First-principles data

Task: estimate the r2SCAN result for Cr2WSi6 in I4/mmm, No. 139.
Answer: bulk elastic modulus 219 GPa